Simulation summary

Compound & Symmetry & System & Method & Remark & Result & lab value \\
\hline
BaAs2 & P6/mmm & - & PBE & doubtful & average band velocity magnitude at E_F 4.062 10⁵ m/s & - \\
InGaNSb & R3m & -1% biaxial strain in the (0001) plane & PBEsol & doubtful & average band velocity magnitude at E_F 4.307 10⁵ m/s; strain energy E_s 2.312 meV/atom & - \\
AgNi & R3̄m, #166 & - & PBEsol & - & average band velocity magnitude at E_F 3.063 10⁵ m/s; energy relative to the Cmmm phase -55.08 meV/atom & - \\
ordered TiSi₀.₅Ge₀.₅ & P6̄m2, #187 & +1% biaxial strain in the (11-20) plane & PBEsol & - & average band velocity magnitude at E_F 2.978 10⁵ m/s; strain energy E_s 0.885 meV/atom; average in-plane normal stress (+ tensile, − compressive) 1.041 GPa & - \\
CdSe & Fm3̄m, #225 & - & PBE & - & average band velocity magnitude at E_F 4.319 10⁵ m/s & - \\
L12 Rh₃Ti & - & - & PBEsol & doubtful & average band velocity magnitude at E_F 4.147 10⁵ m/s & - \\
AuSbTe2 & R-3m & - & PBE & doubtful & average band velocity magnitude at E_F 9.093 10⁵ m/s & - \\
Zn₃Au & Pm3̄m, #221 & on the lattice of AuCu3 & LDA (VWN) & - & average band velocity magnitude at E_F 12.81 10⁵ m/s & - \\
MnTe & P63/mmc & at 2 GPa & LDA & - & average band velocity magnitude at E_F 3.421 10⁵ m/s; maximum atom-resolved spin moment 4.011 μB & MnTe (NiAs type, P63/mmc) at ambient pressure: ordered moment = 5 μB (for Mn) \\
Bi & Pmma, #51 & started as Pmma & PBEsol & - & average band velocity magnitude at E_F 15.12 10⁵ m/s & - \\
L12 Ni₃Si & - & on the lattice of Ni3Ge & PBE & - & average band velocity magnitude at E_F 1.564 10⁵ m/s; Hill-averaged shear modulus G_H 84.36 GPa; Hill-averaged Young's modulus 214.4 GPa; single-crystal elastic constant C11 241.7 GPa; single-crystal elastic constant C12 113.2 GPa; single-crystal elastic constant C44 101.2 GPa & unstrained Ni3Si (Pm-3m): Young's modulus = 139.3 GPa \\
AgIn & Pm-3m & - & WC & doubtful & average band velocity magnitude at E_F 12.01 10⁵ m/s & - \\